Task: estimate the DFT-r2SCAN result for B solute at the Σ9 (114)[1-10] STGB in bcc Mo (solute in interstitial positions, 4.75 per nm² of boundary area).
Answer: shortest boron-molybdenum distance 2.24 Å, Bader charge on the boron solute -1.15 e and solute-induced expansion normal to the boundary (relative to the clean boundary) 0.20 Å

Q: What does ωB97M(2)//PBE0-D3(BJ) give for the gas-phase reaction Sc(OEt)3 + H2O → Sc(OH)(OEt)2 + EtOH (remark: not checked against measurements)?
A: The ΔrH(298 K) is 9.0 kJ/mol.

Task: estimate the DFT-r2SCAN result for interstitial carbon at an asymmetric 70° grain boundary in hexagonal close-packed ruthenium, boundary planes (10 -6 -4 1)/(8 -6 -2 -9) (site 89 of 94, sorted from most to least stable with an ML potential, 0.99 solute atoms nm⁻²).
Answer: shortest carbon-ruthenium distance 1.88 Å, Bader charge on the carbon solute -0.75 e and volume of the Voronoi polyhedron around the C solute 9.7 Å^3

Q: What does r2SCAN+rVV10 give for the reaction O-H* + HfCpCl3 → O-Hf(C5H5)Cl2* + HCl (HfCpCl3 = trichloro(cyclopentadienyl)hafnium) on a-Al2O3 (7.2 OH/nm²) (simulation cell cross-section 1.11 nm²) (remark: one patch of a glass that a learned potential made; other bonds change too; the slab has a lower form)?
A: The Hf-O distance of the bond formed in the reaction, in the product geometry is 1.86 Å.

Q: What does PBEsol on rescaled r2SCAN geometries give for a free-standing 0.76 nm thick (110) film of Cu [Fm-3m] (6 atomic layers, with 5.5 H atoms/nm² adsorbed in an ordered layer on the top face, 300 K, current along [001]) (remark: not checked against measurements)?
A: The width-normalized ballistic conductance at ΔEF = -0.2 eV is 7.16 G₀/nm, the width-normalized ballistic conductance at ΔEF = -0.1 eV is 7.19 G₀/nm, the width-normalized ballistic conductance at ΔEF = +0.1 eV is 7.32 G₀/nm and the width-normalized ballistic conductance at ΔEF = +0.2 eV is 7.42 G₀/nm.

Q: What does transition-state theory on RPBE//r2SCAN+rVV10 give for the etch step (*O)2SiF2 + H(g) → (*O)SiHF2 + *O• (H• breaking the Si-O back bond, from the Si side; once the site has reacted with 1 HF) on F-covered α-cristobalite SiO2(101), 4.9 F per nm² (1.63 nm^2 surface supercell) (remark: r2SCAN+rVV10 missed its lab check on barriers; semilocal DFT tends to lower or remove radicals' barriers)?
A: The log10 r (r in s⁻¹ per free site) from the gas phase at 1 Torr, 25 °C is -30.5, the log10 r (r in s⁻¹ per free site) from the gas phase at 1 Torr, 250 °C is -15.2 and the log10 r (r in s⁻¹ per free site) from the gas phase at 1 Torr, 600 °C is -7.2.

Q: What does ωB97M-V//ωB97X-D3(BJ) give for gaseous Mo(C6H6)(CO)3 (name: (benzene)tricarbonylmolybdenum)?
A: The ΔE_relax (cation, neutral geometry → cation geometry) is -0.39 eV.

Q: What does optB88-vdW//rev-vdW-DF2 give for Cu(hfac)2 adsorbed on Al-terminated θ-CuAl2(001) precovered with 3.8 CH3 per nm² (1.83 nm² cell, hfac: hexafluoroacetylacetonate) (remark: the same calculation in rev-vdW-DF2 missed its lab check on clean surfaces; the surface itself rearranges; it may split as it lands; the search may have missed a lower arrangement of the layer; it binds differently on the clean surface)?
A: The adsorption energy difference from the bare surface (positive if weaker) is 0.36 eV.